Task: estimate the r2SCAN on r2SCAN+rVV10 geometries result for a free-standing (111) film of 5 cation layers cut from polar orthorhombic (Pca21) Hf0.5Zr0.5O2 (polar axis c, Hf and Zr in alternate planes, 1×2 cell, with 1 × (F⁻ added on the positive face and O replaced by F on the negative face) per 91 Å² cell) (remark: not checked against measurements).
Answer: bulk energy of the parent phase with respect to monoclinic P21/c bulk 54.6 meV per cation and E_vac(P+ face) − E_vac(P− face) -0.57 eV